First-principles data

rev-vdW-DF2 predicts that CH2C(O)CHCO(ads) on Ru(10-11) has a shortest bond from adsorbate C to surface Ru of 2.05 Å, a shortest bond from adsorbate O to surface Ru of 2.06 Å, a C-H bond length within the adsorbate of 1.09 Å, a longest C-C bond length within the adsorbate of 1.45 Å and a longest C-O bond length within the adsorbate of 1.37 Å.